DFT results

VTe4O12 (P1, #1) / DFT-r2SCAN / electron density-of-states effective mass 2.5 m₀ / electron effective density of states (Nc) at room temperature 9.8e+19 per cm³ / separation between the lowest conduction band and the next one of the same spin 0.32 eV / mdh* 21 m₀ / valence-band effective DOS at room temperature 2.4e+21 per cm³ / ΔE to next VB (same spin) 0.81 eV
CsTaV2O8 (P2_1/m, #11) / DFT-r2SCAN / electron density-of-states effective mass 6.0 m₀ / electron effective density of states (Nc) at room temperature 3.7e+20 per cm³ / E_CB2 − E_CB1 0.00 eV / hole mass 12 m₀ / mdh* 11 m₀ / valence-band effective DOS at room temperature 8.9e+20 per cm³
KUO3I (P2_1/m, #11) / DFT-r2SCAN / electron density-of-states effective mass 20 m₀ / electron effective density of states (Nc) at room temperature 2.2e+21 per cm³ / E_CB2 − E_CB1 0.00 eV / hole mass 1.6 m₀ / mdh* 2.8 m₀ / valence-band effective DOS at room temperature 1.1e+20 per cm³
RbV(HPO3)2 (Cmc2_1, #36) / r2SCAN+U / electron density-of-states effective mass 7.0 m₀ / electron effective density of states (Nc) at room temperature 4.7e+20 per cm³ / separation between the lowest conduction band and the next one of the same spin 0.00 eV / opposite-spin CB edge relative to the overall CB minimum 1.28 eV / hole mass 3.4 m₀ / mdh* 3.6 m₀
Cs3Y2PuTe6 (C2/m) / r2SCAN+rVV10 / electron density-of-states effective mass 11 m₀ / electron effective density of states (Nc) at room temperature 9.3e+20 per cm³ / separation between the lowest conduction band and the next one of the same spin 0.00 eV / opposite-spin CB edge relative to the overall CB minimum 0.60 eV / hole mass 0.58 m₀ / mdh* 0.49 m₀
Tl3TbBi2Se6 (C2/m, #12) / r2SCAN+rVV10 / electron density-of-states effective mass 0.29 m₀ / electron effective density of states (Nc) at room temperature 3.9e+18 per cm³ / E_CB2 − E_CB1 0.78 eV / hole mass 0.80 m₀ / mdh* 1.0 m₀ / valence-band effective DOS at room temperature 2.5e+19 per cm³
RbBaNpS4 (I4mm, #107) / r2SCAN+rVV10 / electron density-of-states effective mass 8.7 m₀ / electron effective density of states (Nc) at room temperature 6.4e+20 per cm³ / separation between the lowest conduction band and the next one of the same spin 0.06 eV / hole mass 4.4 m₀ / mdh* 5.5 m₀ / valence-band effective DOS at room temperature 3.2e+20 per cm³
C19H17NaO19Zn3 (P1) / r2SCAN+rVV10 / electron density-of-states effective mass 13 m₀ / electron effective density of states (Nc) at room temperature 1.2e+21 per cm³ / E_CB2 − E_CB1 0.06 eV / hole mass 16 m₀ / mdh* 11 m₀ / valence-band effective DOS at room temperature 9e+20 per cm³
RbScPo2 (R-3m, #166) / r2SCAN+rVV10 / electron density-of-states effective mass 2.1 m₀ / electron effective density of states (Nc) at room temperature 7.5e+19 per cm³ / E_CB2 − E_CB1 0.88 eV / hole mass 0.37 m₀ / mdh* 0.80 m₀ / valence-band effective DOS at room temperature 1.8e+19 per cm³
ordered In0.875Al0.125P (F-43m, #216) / r2SCAN+rVV10 / electron density-of-states effective mass 0.11 m₀ / electron effective density of states (Nc) at room temperature 8.8e+17 per cm³ / E_CB2 − E_CB1 0.42 eV / hole mass 0.51 m₀ / mdh* 1.8 m₀ / valence-band effective DOS at room temperature 5.9e+19 per cm³
NaAgPuCl6 (P-31c, #163) / r2SCAN+rVV10 / electron density-of-states effective mass 14 m₀ / electron effective density of states (Nc) at room temperature 1.4e+21 per cm³ / separation between the lowest conduction band and the next one of the same spin 0.00 eV / opposite-spin CB edge relative to the overall CB minimum 1.11 eV / hole mass 5.4 m₀ / mdh* 5.4 m₀
AlAsS4 (I222, #23) / r2SCAN+rVV10 / electron density-of-states effective mass 1.0 m₀ / electron effective density of states (Nc) at room temperature 2.6e+19 per cm³ / E_CB2 − E_CB1 1.97 eV / hole mass 2.0 m₀ / mdh* 3.1 m₀ / valence-band effective DOS at room temperature 1.4e+20 per cm³